Calculated properties

Q: What does r²SCAN give for MgRh2 (#8)?
A: The mean Bader charge (Mg) is 1.57 e and the mean Bader charge (Rh) is -0.78 e.

Task: estimate the r2SCAN+U result for MgV4O8 (#6).
Answer: mean Bader charge (Mg) 1.75 e, mean Bader charge (V) 2.08 e and mean Bader charge (O) -1.26 e

Q: What does r2SCAN+rVV10 give for Rb4GaBr7 (#5)?
A: The mean Bader charge (Rb) is 0.85 e, the mean Bader charge (Ga) is 1.41 e and the mean Bader charge (Br) is -0.69 e.

Q: What does r2SCAN+rVV10 give for NaMgSbCl6 (P-31c)?
A: The mean Bader charge (Na) is 0.89 e, the mean Bader charge (Mg) is 1.74 e, the mean Bader charge (Sb) is 1.71 e and the mean Bader charge (Cl) is -0.72 e.